DFT results

amorphous oxide with a metal composition of In:Ga:Zn = 4:2:3, O atom (bonded to 1 In, 1 Ga and 1 Zn at 1.86 to 2.16 Å), defect-free quenched configuration #3
functional: HSE06 on r²SCAN geometries
remark: such values missed their lab check; a learned potential made the glass
¹⁷O QCC (C_Q): 4.93 MHz

a-InGaZnO<sub>4</sub>, O atom (bonded to 2 In, 1 Ga and 1 Zn; 2.87 Å from the defect) at an O vacancy holding one H (charge +1; as H on metal; the missing O was bonded to 3 In and 1 Ga; nearest metals In at 2.2 Å, Ga at 2.3 Å, In at 2.3 Å, In at 2.7 Å and Ga at 3.6 Å)
functional: HSE06 on r²SCAN geometries
remark: such values missed their lab check; a learned potential made the glass
¹⁷O QCC (C_Q): 4.46 MHz

amorphous In-Ga-Zn oxide (In:Ga:Zn = 3:1:2), O atom (bonded to 1 In and 3 Zn at 1.98 to 2.20 Å), defect-free, quenched sample 3
functional: LAK on r²SCAN geometries
remark: such values missed their lab check; a learned potential made the glass
¹⁷O QCC (C_Q): -3.07 MHz

amorphous In-Ga-Zn oxide (In:Ga:Zn = 5:1:3), O atom (bonded to 2 In and 2 Zn at 1.89 to 2.29 Å), defect-free, quenched sample 4
functional: HSE06 on r²SCAN geometries
remark: such values missed their lab check; a learned potential made the glass
¹⁷O QCC (C_Q): 2.01 MHz

amorphous oxide with a metal composition of In:Ga:Zn = 2:1:3, O atom (bonded to 3 In and 1 Zn; 2.70 Å from the defect) at interstitial H (charge -1; as H on metal; nearest metals Zn at 1.6 Å, Zn at 1.9 Å, Zn at 2.1 Å, Zn at 2.3 Å and Zn at 3.0 Å)
functional: LAK on r²SCAN geometries
remark: such values missed their lab check; a learned potential made the glass; usually not the lowest form at this charge
¹⁷O QCC (C_Q): 1.53 MHz

amorphous oxide with a metal composition of In:Ga:Zn = 5:1:6, O atom (bonded to 1 In and 3 Zn; 3.13 Å from the defect) at an O vacancy (charge 0; the missing O was bonded to 1 In, 1 Ga and 1 Zn; nearest metals Zn at 1.5 Å, Ga at 1.7 Å, In at 2.7 Å, Zn at 3.2 Å and Zn at 3.4 Å)
functional: r2SCAN meta-GGA
remark: such values missed their lab check; a learned potential made the glass; it may ionize in a larger cell
¹⁷O QCC (C_Q): 2.12 MHz
asymmetry parameter of the nuclear quadrupole interaction: 0.77

amorphous oxide with a metal composition of In:Ga:Zn = 4:1:1, O atom (bonded to 3 In and 1 Zn at 2.11 to 2.42 Å), defect-free quenched configuration #4
functional: HSE06 on r²SCAN geometries
remark: such values missed their lab check; a learned potential made the glass
¹⁷O QCC (C_Q): 4.85 MHz

amorphous oxide of Ga and Zn in the atomic ratio 2:1, O atom (bonded to 4 Ga; 3.46 Å from the defect) at an O vacancy holding one H (charge -1; as H on metal; the missing O was bonded to 3 Ga; nearest metals Ga at 1.9 Å, Ga at 1.9 Å, Ga at 2.3 Å, Zn at 3.2 Å and Ga at 3.3 Å)
functional: HSE06 on r²SCAN geometries
remark: such values missed their lab check; a learned potential made the glass; metals trap two of the electrons, and in HSE06 such forms are almost never as stable as charge +1
¹⁷O QCC (C_Q): 2.93 MHz

amorphous oxide of In and Ga in the atomic ratio 2:1, O atom (bonded to 2 In and 1 Ga at 1.84 to 2.28 Å), defect-free quenched configuration #1
functional: r2SCAN meta-GGA
remark: such values missed their lab check; a learned potential made the glass
¹⁷O QCC (C_Q): 4.00 MHz
asymmetry parameter of the nuclear quadrupole interaction: 0.31

amorphous oxide with a metal composition of In:Ga:Zn = 1:1:4, O atom (bonded to 2 Ga and 2 Zn; 2.70 Å from the defect) at an O vacancy holding two H (charge +2; as one H on metal and a hydroxyl; the missing O was bonded to 2 Ga and 1 Zn; nearest metals Ga at 1.8 Å, Zn at 1.9 Å, Ga at 2.0 Å, Ga at 3.2 Å and Ga at 3.4 Å)
functional: HSE06 on r²SCAN geometries
remark: such values missed their lab check; a learned potential made the glass
¹⁷O QCC (C_Q): 4.24 MHz

amorphous oxide of In and Ga in the atomic ratio 1:2, O atom (bonded to 2 In and 1 Ga; 3.67 Å from the defect) at interstitial H (charge -1; as a hydroxyl; nearest metals Ga at 2.4 Å, In at 2.5 Å, In at 2.8 Å, Ga at 2.9 Å and Ga at 3.0 Å)
functional: HSE06 on r²SCAN geometries
remark: such values missed their lab check; a learned potential made the glass; it may ionize in a larger cell; metals trap two of the electrons, and in HSE06 such forms are almost never as stable as charge +1
¹⁷O QCC (C_Q): 5.57 MHz

amorphous oxide with a metal composition of In:Ga:Zn = 1:2:1, O atom (bonded to 3 Ga; 3.26 Å from the defect) at an O vacancy (charge 0; the missing O was bonded to 2 Ga and 1 Zn; nearest metals Zn at 1.6 Å, Ga at 1.6 Å, Ga at 1.6 Å, Ga at 3.1 Å and Ga at 3.3 Å)
functional: r2SCAN meta-GGA
remark: such values missed their lab check; a learned potential made the glass
¹⁷O QCC (C_Q): 5.71 MHz
asymmetry parameter of the nuclear quadrupole interaction: 0.27

amorphous oxide of In and Zn in the atomic ratio 1:3, O atom (bonded to 1 In and 3 Zn; 3.09 Å from the defect) at interstitial H (charge -1; as H on metal; nearest metals Zn at 1.6 Å, Zn at 1.9 Å, In at 2.7 Å, Zn at 2.9 Å and Zn at 2.9 Å)
functional: r2SCAN meta-GGA
remark: such values missed their lab check; a learned potential made the glass; usually not the lowest form at this charge; includes a lasting rearrangement of the glass
¹⁷O QCC (C_Q): 0.97 MHz
asymmetry parameter of the nuclear quadrupole interaction: 0.67

amorphous In-Ga-Zn oxide (In:Ga:Zn = 3:2:1), O atom (bonded to 1 In, 1 Ga and 1 Zn at 1.85 to 2.16 Å) (the lower in coupling of 2 such), defect-free, quenched sample 1
functional: r²SCAN with semicore states
remark: such values missed their lab check; a learned potential made the glass
¹⁷O QCC (C_Q): 5.57 MHz

amorphous oxide with a metal composition of In:Ga:Zn = 2:1:1, O atom (bonded to 3 In; 3.68 Å from the defect) at an O vacancy (charge +2; the missing O was bonded to 2 In and 1 Zn; nearest metals In at 2.2 Å, Zn at 2.4 Å, In at 2.4 Å, In at 3.1 Å and Zn at 3.2 Å)
functional: r2SCAN meta-GGA
remark: such values missed their lab check; a learned potential made the glass
¹⁷O QCC (C_Q): 5.62 MHz
asymmetry parameter of the nuclear quadrupole interaction: 0.64

amorphous oxide with a metal composition of In:Ga:Zn = 2:2:1, O atom (bonded to 2 In and 1 Zn; 3.61 Å from the defect) at interstitial H (charge +1; as a hydroxyl; nearest metals Ga at 2.4 Å, In at 2.5 Å, Ga at 2.5 Å, Zn at 2.6 Å and Ga at 2.9 Å)
functional: r2SCAN meta-GGA
remark: such values missed their lab check; a learned potential made the glass
¹⁷O QCC (C_Q): 6.25 MHz
asymmetry parameter of the nuclear quadrupole interaction: 0.39

amorphous oxide with a metal composition of In:Ga:Zn = 1:3:2, O atom (bonded to 2 Ga and 2 Zn at 1.87 to 2.27 Å), defect-free quenched configuration #2
functional: LAK on r²SCAN geometries
remark: such values missed their lab check; a learned potential made the glass; the sign means little, as η is near 1
¹⁷O QCC (C_Q): 3.38 MHz

amorphous oxide of In and Zn in the atomic ratio 1:1, O atom (bonded to 2 In and 1 Zn; 2.67 Å from the defect) at an O vacancy (charge +2; the missing O was bonded to 2 In and 1 Zn; nearest metals In at 2.0 Å, In at 2.1 Å, Zn at 2.8 Å, Zn at 3.3 Å and Zn at 3.5 Å)
functional: LAK on r²SCAN geometries
remark: such values missed their lab check; a learned potential made the glass
¹⁷O QCC (C_Q): 4.48 MHz

amorphous oxide of In and Ga in the atomic ratio 3:1, O atom (bonded to 3 In; 2.73 Å from the defect) at an O vacancy holding two H (charge 0; as two H on metals; the missing O was bonded to 3 In; nearest metals In at 1.9 Å, In at 2.1 Å, In at 2.1 Å, In at 3.7 Å and In at 3.7 Å)
functional: r2SCAN meta-GGA
remark: such values missed their lab check; a learned potential made the glass
¹⁷O QCC (C_Q): -2.88 MHz
asymmetry parameter of the nuclear quadrupole interaction: 0.81

a-Ga<sub>2</sub>O<sub>3</sub>, O atom (bonded to 4 Ga; 3.22 Å from the defect) at interstitial H (charge +1; as a hydroxyl; nearest metals Ga at 2.3 Å, Ga at 2.4 Å, Ga at 2.4 Å, Ga at 2.8 Å and Ga at 3.0 Å)
functional: HSE06 on r²SCAN geometries
remark: such values missed their lab check; a learned potential made the glass
¹⁷O QCC (C_Q): -1.95 MHz

a-In<sub>2</sub>O<sub>3</sub>, O atom (bonded to 3 In; 3.15 Å from the defect) at an O vacancy holding two H (charge 0; as two H on metals; the missing O was bonded to 4 In; nearest metals In at 1.8 Å, In at 2.4 Å, In at 2.5 Å, In at 3.1 Å and In at 3.7 Å)
functional: r2SCAN meta-GGA
remark: such values missed their lab check; a learned potential made the glass
¹⁷O QCC (C_Q): 4.28 MHz
asymmetry parameter of the nuclear quadrupole interaction: 0.62

amorphous oxide with a metal composition of In:Ga:Zn = 1:4:1, O atom (bonded to 3 Ga; 2.66 Å from the defect) at interstitial H (charge -1; as H on metal; nearest metals Ga at 1.6 Å, Ga at 2.2 Å, Ga at 3.2 Å, Ga at 3.3 Å and In at 3.4 Å)
functional: HSE06 on r²SCAN geometries
remark: such values missed their lab check; a learned potential made the glass; usually not the lowest form at this charge; includes a lasting rearrangement of the glass
¹⁷O QCC (C_Q): -4.62 MHz

amorphous oxide of In and Ga in the atomic ratio 1:1, O atom (bonded to 3 In and 1 Ga; 3.48 Å from the defect) at interstitial H (charge -1; as a hydroxyl; nearest metals Ga at 2.6 Å, In at 2.6 Å, In at 2.6 Å, In at 2.7 Å and In at 3.2 Å)
functional: HSE06 on r²SCAN geometries
remark: such values missed their lab check; a learned potential made the glass; it may ionize in a larger cell; metals trap two of the electrons, and in HSE06 such forms are almost never as stable as charge +1
¹⁷O QCC (C_Q): 3.06 MHz

amorphous oxide with a metal composition of In:Ga:Zn = 10:1:1, O atom (bonded to 4 In; 2.73 Å from the defect) at interstitial H (charge -1; as H on metal; nearest metals In at 2.0 Å, In at 2.0 Å, In at 2.5 Å, In at 3.0 Å and Zn at 3.1 Å)
functional: LAK on r²SCAN geometries
remark: such values missed their lab check; a learned potential made the glass; usually not the lowest form at this charge
¹⁷O QCC (C_Q): 2.80 MHz